{"formula": "the gas-phase dissociative ionization e⁻ + GaMe2(CF3) → GaMe(CF3)⁺ + CH3 + 2 e⁻", "xc": "CCSD(T)//ωB97X-D3(BJ)", "remark": "not checked against measurements", "thermodynamic energy threshold E_thr at 0 K [eV]": 10.37}